[RPBE ΔSCF on r2SCAN+rVV10 geometries] bare Mo(110), surface Mo atom (bonded to 10 Mo, and to Cl and Ge of the adsorbate; 0.1 Å above the adsorbate-free surface's top heavy atom; one of 3 alike) beside reacted GeCl4 (split into Ge (on Mo) and 4 × Cl (on Mo)), coverage 0.89 per nm² (remark: its lab check passed, but had no case like this; other products may be lower): binding energy of the Mo 3d5/2 photoemission line (zero at the Fermi level, calibrated using one measured line) = 227.83 eV, molybdenum 3d5/2 core-electron binding energy shift (ΔCEBE) from the same level in the substrate = -0.07 eV
[HSE06 ΔSCF on r2SCAN+rVV10 geometries] hydroxylated (-111) surface of monoclinic HfO2 (2.3 terminal OH/nm², 2.3 bridging OH/nm², 2.3 H2O/nm²), Mo atom (bonded to 6 F, and to 2 O of the surface) of intact adsorbed MoF6, adsorbed at a surface density of 0.76 × 10¹⁴ per cm² (remark: its lab check passed, but had no case like this; its calibration, in a metal, may not carry over; a bond of the surface opens; less sure, as electrons probably drifted into a level that the hole pulls down; functionals disagree widely; less sure for a transition metal in a compound): Mo 3d5/2 core-level binding energy (CLBE, from the surface's pre-adsorption vacuum level, aligned to one measured peak) = 240.57 eV
[r2SCAN ΔSCF on r2SCAN+rVV10 geometries] Ru(0001)-(2×2) with 0.25 ML of O in hcp sites, Mo atom (bonded to 3 C, and to O and 3 Ru of the surface) of intact adsorbed Mo(C6H6)2, adsorbed at a surface density of 0.99 × 10¹⁴ per cm² (remark: its lab check passed, but had no case like this; partly dissociated, with a bond stretched by over 18%; its calibration, in a metal, may not carry over; at best metastable, as a reacted form is lower; a bond of the surface opens; less sure for a transition metal in a compound): binding energy of the Mo 3d5/2 photoemission line (zero at the Fermi level, calibrated using one measured line) = 228.08 eV
[r2SCAN ΔSCF on r2SCAN+rVV10 geometries] hydroxylated m-ZrO2(-111) at a bridging OH coverage of 4.5 nm⁻², Mo atom (bonded to O and 4 Cl, and to 2 O of the surface) of intact adsorbed MoOCl4, adsorbed at a surface density of 0.75 × 10¹⁴ per cm² (remark: its lab check passed, but had no case like this; its calibration, in a metal, may not carry over; a bond of the surface opens; less sure, as electrons probably drifted into a level that the hole pulls down; functionals disagree widely; less sure for a transition metal in a compound): Mo 3d5/2 core-level binding energy (CLBE, from the surface's pre-adsorption vacuum level, aligned to one measured peak) = 237.54 eV
[RPBE ΔSCF on r2SCAN+rVV10 geometries] clean W(110), Mo atom (bonded to 8 C, and to 4 W of the surface) of intact adsorbed Mo(C6H6)2, adsorbed at a surface density of 0.88 × 10¹⁴ per cm² (remark: its lab check passed, but had no case like this; partly dissociated, with a bond stretched by over 18%; its calibration, in a metal, may not carry over; less sure for a transition metal in a compound): binding energy of the Mo 3d5/2 photoemission line (zero at the Fermi level, calibrated using one measured line) = 227.79 eV